crystal	space group	method	E<sub>f</sub> [eV atom⁻¹]
GaLuO<sub>3</sub> (gallium lutetium oxide)	C2/m	GGA-PBE	-2.78